Simulation summary

Task: estimate the PET-OMat-S (machine-learned potential) result for HfZrN2 [P4/mmm].
Answer: C44 101.5 GPa, Poisson's ratio (Hill) 0.274, longitudinal acoustic velocity (polycrystalline average) 6.371 km s⁻¹, transverse sound velocity vt of the polycrystalline aggregate 3.555 km s⁻¹ and θD^el 516.3 K